Task: estimate the rev-vdW-DF2 result for an ordered monolayer of the phosphonic acid C4H11O3P (R-PO(OH)2 → RPO3H* + ½ H2, R = butyl) on pristine Ru(0001) (4.54 × 10¹⁴ molecules/cm², 2 per cell) (remark: this kind of calculation missed its lab check; such tilts were far too large).
Answer: mean tilt of the tails from the surface normal 44 degrees

Q: What does PBE0-D3(BJ) give for the gas-phase reaction PH2(tBu) + HF → PH(tBu)F + H2?
A: The reaction enthalpy at 298 K is -5.2 kJ/mol and the reaction entropy at 298 K and 1 bar is -17 J/(mol K).

Task: estimate the LAK on r2SCAN geometries result for an O atom (of a hydroxyl; neighbours Zn at 2.05 Å (which has 4 O), In at 2.10 Å (5 O), Zn at 2.10 Å (4 O); H at 1.042 Å; 1.04 Å from the defect) at interstitial H (charge +1; as a hydroxyl; nearest metals Zn at 2.5 Å, In at 2.6 Å, Ga at 2.6 Å, Zn at 2.6 Å and Zn at 2.8 Å) in amorphous InGaZnO4 with a low mass density of 4.75 g cm⁻³ (remark: such values missed their lab check; a learned potential made the glass; includes a lasting rearrangement of the glass).
Answer: quadrupole coupling C_Q of ¹⁷O 3.58 MHz and field-gradient asymmetry η 0.68

Task: estimate the scalar-relativistic r2SCAN result for an isolated Zn⁰–Cd⁰ atom pair (best candidate found for the electronic ground state).
Answer: highest occupied orbital energy (0.8 Å apart) -5.82 eV, highest occupied orbital energy (0.9 Å apart) -5.79 eV, highest occupied orbital energy (1 Å apart) -5.49 eV, highest occupied orbital energy (1.1 Å apart) -4.66 eV, highest occupied orbital energy (1.2 Å apart) -4.41 eV and highest occupied orbital energy (1.3 Å apart) -4.16 eV